Computed values

| Crystal | Functional | Remark | Shortest distance to an Al atom at the transition state of the lowest-barrier hop [Å] | Perpendicular height at the transition state for the most favourable hop, referenced to the clean surface's highest atom [Å] | Magnitude of the adatom's Hirshfeld magnetic moment (spin only) at the easiest hop's transition state [Bohr magnetons] |
|---|---|---|---|---|---|
| a single Co adatom on Al(111) with Ir in a quarter of its top layer | r2SCAN+rVV10 | a lower site may have been missed; the added element's arrangement is assumed | 2.33 | 1.78 | 1.79 |